Simulation summary

Q: What does r²SCAN on r²SCAN+rVV10 geometries give for a surface In atom (bonded to 5 O, and to O of the adsorbate; 1.2 Å below the adsorbate-free surface's top heavy atom; In-O 2.10 to 2.34 Å, In-adsorbate O 2.33 Å) beside intact adsorbed HCOOH on hydroxylated bixbyite In2O3(111), with 3.4 bridging OH per nm² (coverage 0.56 per nm²) (remark: at best metastable, as a reacted form is lower)?
A: The initial-state Bader charge of In (no core hole) is 1.94 e and the final-state Bader charge of In, including the core-hole charge is 2.38 e.

Q: What does r2SCAN give for yttrium replacing indium (Y_{In}) in zinc-blende InP (charge 0, atom: In with 4 P at 2.55 to 2.56 Å, 4.2 Å from the defect)?
A: The ground-state partial charge on indium from Bader analysis is 0.82 e and the shift in the QTAIM atomic charge of In from its value in the defect-free crystal is 0.00 e.